DFT results

According to GGA-PBE, CoSrGe (No. 19) has an E_form of -0.28 eV/atom.